Computed values

Compound & Space group & Theory & Volume [Å³ per atom] \\
\hline
Al$_3$CaZn & I4mm & r²SCAN & 20 \\
Br$_6$PbPdRb$_2$ & Fm$\bar{3}$m & r2SCAN+rVV10 & 34 \\
AlB12C2 & Cm & r²SCAN & 8 \\
AuZn2Sn4 & R-3m & r²SCAN & 23 \\
H$_6$K$_2$LiRh & P$\bar{3}$m1 & r²SCAN & 14 \\
CGa$_2$Sc$_6$ & P4/mmm & r²SCAN & 19 \\
ScTiAs2 & R-3m & r²SCAN & 19 \\
Ir$_4$RhW$_5$ & P4/mmm & r²SCAN & 15 \\
RbPbLaBr6 & P-31c & r2SCAN+rVV10 & 40 \\
Bi2Cu2InO4Se2 & I4/mmm & r2SCAN+rVV10 & 16 \\
Pd$_4$SnY$_3$ & Pm & r²SCAN & 21 \\
HfCo4Al & F-43m & r²SCAN & 13 \\